formula; space group; method; remark; formation energy [eV per atom]
Sc4C2F3; P-3m1, #164; DFT (LDA); doubtful: it includes the strain energy of another functional's geometry; -2.3